First-principles data

PBEsol ΔSCF on r2SCAN geometries gives gallium at the aluminum position complexed with sulfur at the nitrogen position in wurtzite AlN (charge -1, atom: S with 3 Al at 2.21 to 2.24 Å and 1 Ga at 2.44 Å, part of the defect) (remark: such values missed their lab check, which had only other elements) a S 2p XPS chemical shift vs. S on the N site (q = +1) of -1.18 eV. PBEsol ΔSCF on r2SCAN geometries predicts that tantalum at the molybdenum position complexed with the hydrogen interstitial in molybdenite (MoS₂) [P6₃/mmc] (2H polytype, at the measured lattice, charge 0, atom: S with 2 Mo at 2.42 Å and 1 Ta at 2.43 Å, 2.4 Å from the defect) (remark: such values missed their lab check, which had only other elements) has a S 2p core-electron binding energy shift (ΔCEBE) relative to the pristine lattice of -0.20 eV. HSE06 ΔSCF on r2SCAN geometries predicts that a sulfur–zinc divacancy in sphalerite (ZnS) (charge 0, atom: S with 3 Zn at 2.25 to 2.27 Å, 2.2 Å from the defect) (remark: such values missed their lab check, which had only other elements) has a S 2p core-electron binding energy shift (ΔCEBE) relative to the pristine lattice of -0.95 eV. r2SCAN ΔSCF predicts that sulfur at the nitrogen position complexed with sulfur at the nitrogen position in c-BN (charge 0, atom: S with 4 B at 1.73 to 1.79 Å, part of the defect) (remark: such values missed their lab check, which had only other elements) has a S 2p XPS chemical shift vs. S on the N site (q = +1) of -0.94 eV, an initial-state contribution to the S 2p core-level shift relative to substitutional S on the N site in charge state +1 of -0.81 eV and a final-state contribution to the S 2p core-level shift relative to S on the N site in charge state +1 of -0.13 eV.